| Crystal | Space group | Case | Theory | Remark | Result |
|---|---|---|---|---|---|
| Ni5Ag | P4/mmm, No. 123 | - | PBEsol+DMFT | - | largest long-lived d-shell local moment in the paramagnetic state 0.382 μ_B; largest equal-time local magnetic moment of any d shell 1.042 μ_B; quasiparticle mass enhancement 2.461 |
| ordered Mg0.125Zn0.875S0.125Se0.875 | P3m1, No. 156 | - | r²SCAN | - | lowest q = 0 optical phonon frequency ν_opt (minus sign if imaginary) 24.33 cm-1; average lattice thermal conductivity at 300 K 12.01 W/(m K); lattice thermal conductivity perpendicular to the c axis at 300 K 13.25 W/(m K); lattice thermal conductivity κL along c at 300 K 9.510 W/(m K); direction-averaged lattice contribution to the thermal conductivity at 300 K with every element isotopically pure 12.61 W/(m K) |
| YNi2Zn3 | P6/mmm | - | r²SCAN | - | length of lattice vector a 5.086 angstrom; unit-cell parameter c 4.027 angstrom; ρ_calc 7.408 g/cm³; average nearest-neighbor distance 2.566 angstrom |
| ordered AlTlS0.5Se1.5 | P3m1, No. 156 | - | optPBE-vdW | - | average volume per atom 23.9 Å^3/atom |
| YCu2Pb | Fm-3m, No. 225 | - | GGA-PBEsol | without LO-TO splitting | maximum zone-center phonon frequency (no LO-TO splitting) 168 cm-1 |
| OsGaOCl4 | C2/m, No. 12 | - | r2SCAN+rVV10 | - | ρ_calc 4.872 g/cm³; average nearest-neighbor distance 2.283 angstrom; length of lattice vector a 11.84 angstrom; unit-cell edge length b 3.654 angstrom; unit-cell parameter c 6.899 angstrom; angle β between the conventional lattice vectors a and c 107.5 ° |
| ordered Ge0.3Si0.7 | Imm2, No. 44 | - | OFR2 | - | ΔHf 0.01 eV/atom |
| CsKS | F-43m, No. 216 | - | PBEsol+D3 | - | effective mass of electrons 0.34 m_e |
| NiCu2In4 | R-3m, No. 166 | - | HSE06 | - | lowest q = 0 optical phonon frequency ν_opt (minus sign if imaginary) 71.47 cm-1 |
| Hf2Ir2BiSb | P-4m2, No. 115 | - | r2SCAN+rVV10 | - | average volume per atom 21.2 Å^3/atom |
| In2PbCl6 | R3 | - | vdW-DF3-opt2 | - | ΔHf -1.23 eV/atom |
| Ta3Nb2Ag | P4/mmm | - | SevenNet-l3i5 (machine-learned potential) | doubtful: it relaxed to a cell whose proportions differ from the given one's by over 8% | average volume per atom 18.3 Å^3/atom |
| MgCd5Se4Te2 | P3m1, No. 156 | - | GGA-PBEsol | - | ΔHf -0.59 eV/atom |
| Al5N2As3 | Imm2, No. 44 | - | PET-MAD-S 1.6 (machine-learned potential) | without LO-TO splitting | maximum zone-center phonon frequency (no LO-TO splitting) 704 cm-1 |
| ordered AlAs0.5Sb0.5 | P-4m2, No. 115 | -1.5% strain along the [110] axis, no transverse cell relaxation | GAM | - | theoretical direct band gap 0.775 eV |
| Cu5InP | P4/mmm, No. 123 | - | vdW-DF2 | - | ΔHf 0.08 eV/atom |